PET-OMat-S (machine-learned potential) run on TaMoNiAl9 [R3] (remark: without LO-TO splitting) finished: top optical phonon = 383 cm-1